Calculated properties

Crystal	Symmetry	Theory	Result
Sc3HfFe2Co2Sn4	Pm	r²SCAN	density 7.49 g/cm³; energy above competing phases 141 meV/atom; cohesive energy 4.54 eV/atom; states at Fermi level 0.50 per eV per atom
monoclinic LiMo2O4	Cc	r2SCAN+U	shear modulus 45 GPa; Young's modulus 115 GPa
tetragonal FeCoPt2	P4/mmm	r²SCAN	magnetisation μ0M in r2SCAN 1.28 T; self-consistent anisotropy field in r2SCAN 19.2 T; self-consistent bound on the energy product in r2SCAN 325 kJ/m³; self-consistent magnetic hardness κ in r2SCAN 2.74
orthorhombic PdGe2	Pnnm	r2SCAN+DMFT at 600 K with a fixed double counting, paramagnetic	paramagnet's gap by DMFT 0.0 eV; mass enhancement by DMFT 1.01; electronic heat capacity coefficient γ by DMFT, per formula unit 2.5 mJ/(mol K²); largest instantaneous local moment along one axis by DMFT 0.79 μB; paramagnet's largest lasting local moment along one axis by DMFT 0.01 μB